{"compound": "indium(II) telluride-I", "method": "Boltzmann transport at a constant relaxation time (r²SCAN's bands fitted to HSE06's, with spin-orbit coupling)", "Fermi surface complexity factor at 300 K for a hole concentration of 10²⁰ cm⁻³": 1.2}
{"compound": "VCu2LiS4", "space_group": "P-42m, no. 111", "system": "temperature: 300", "method": "hybrid DFT (HSE06)", "c-axis lattice thermal conductivity at 300 K from the Boltzmann transport equation with HSE06 [W/m·K]": 3.60}
{"compound": "rhombohedral aluminium trifluoride", "system": "temperature: 300", "experimental value": "AlF3 (phase not stated): thermal conductivity = 0.31 W/(m K) (cross-plane, 0.194-0.544 um film on sapphire)", "method": "Boltzmann equation in the hybrid HSE06", "average κ_L at 300 K (HSE06, BTE) [W/m·K]": 17.98, "smallest principal value of the HSE06 BTE lattice thermal conductivity tensor at 300 K [W/m·K]": 16.83, "max/min LTC anisotropy at 300 K (DFT-HSE06 + BTE)": 1.20, "HSE06-BTE average phonon linewidth normalized by frequency at 300 K [%]": 1.44, "fractional contribution of the wave-like channel to κ_ph at T = 300 K (BTE, HSE06 force constants) [%]": 3.70}
{"compound": "Pt4SeS3", "space_group": "P2", "method": "DFT (r2SCAN)", "G [GPa]": 51, "elastic modulus [GPa]": 137}